Computed values

According to MACE-MPA-0 (machine-learned potential), Fe4Co4CN (P4/mmm) has an average volume per atom of 10.4 Å³/atom. According to PBEsol, CdZnSSe (P3m1) (+1.5% biaxial strain in the (0001) plane, other dimensions held) has a reciprocal of the direction-averaged inverse hole effective mass of 0.288 m0, a ΔE vs. the undeformed cell of 3.796 meV per atom and an average in-plane stress (σ$_{xx}$ + σ$_{yy}$)/2 (tensile > 0) of 1.917 GPa.